Computed values

Ag<sub>3</sub>CuSr<sub>4</sub>Ba<sub>4</sub>Sb<sub>4</sub> in P-43m
functional: PBEsol
50th-percentile optical transition energy: 0.673 eV
energy of mixing ΔE<sub>mix</sub> (reference states: BaSrAgSb and BaSrCuSb, both in space group F-43m): 0.438 meV atom⁻¹

Hf<sub>2</sub>Te<sub>3</sub>SCl<sub>4</sub> in Cm
functional: HSE06+D3(BJ)
50th-percentile optical transition energy: 4.670 eV

CsRb2Na15As6 in P31m
functional: M11
50th-percentile optical transition energy: 7.811 eV

SnMg<sub>4</sub>S<sub>3</sub>Te<sub>2</sub> in Cm
functional: r²SCAN
50th-percentile optical transition energy: 4.587 eV

SnCaP<sub>2</sub>O<sub>8</sub> in C2/m
functional: r²SCAN
50th-percentile optical transition energy: 12.32 eV

CaPS3 in C2/m
functional: MS-B86bl
50th-percentile optical transition energy: 6.857 eV

CdCu<sub>2</sub>GeSeS<sub>3</sub> in Cm
functional: HSE06
50th-percentile optical transition energy: 5.687 eV

Sn<sub>2</sub>Ge<sub>3</sub>STe<sub>4</sub> in Cm
functional: HSE06
50th-percentile optical transition energy: 1.810 eV

KAlS2 in C2/c
functional: HSE06
50th-percentile optical transition energy: 8.530 eV

NbTaBi<sub>2</sub>O<sub>8</sub> in P2
functional: r²SCAN
50th-percentile optical transition energy: 6.564 eV

HfZrTiS3Se3 in R3
functional: TASK
50th-percentile optical transition energy: 3.776 eV

In<sub>5</sub>Sb<sub>2</sub>PS<sub>3</sub> in Pmm2
functional: PBEsol
50th-percentile optical transition energy: 3.530 eV
energy of mixing ΔE<sub>mix</sub> (reference states: In<sub>5</sub>Sb<sub>3</sub>S<sub>3</sub> and In<sub>5</sub>P<sub>3</sub>S<sub>3</sub>, both in space group Pmm2): 16.47 meV atom⁻¹

Mg2ZrTiO6 in R3
functional: HSE06+BSE
50th-percentile optical transition energy: 7.918 eV

Li5ReN4 in Pmmn
functional: PBEsol
50th-percentile optical transition energy: 5.888 eV

SrInGaS4 in I222
functional: HSE06
50th-percentile optical transition energy: 7.280 eV
energy of mixing ΔE<sub>mix</sub> (reference states: SrIn<sub>2</sub>S<sub>4</sub> and SrGa<sub>2</sub>S<sub>4</sub>, both in space group I422): 2.552 meV atom⁻¹

Hg<sub>2</sub>Sn<sub>4</sub>S<sub>3</sub>Te<sub>3</sub> in Pm
functional: HSE06
50th-percentile optical transition energy: 2.926 eV